r²SCAN+U gives LaYCr2O8 (I-4m2) a volume of 14.1 Å³ per atom.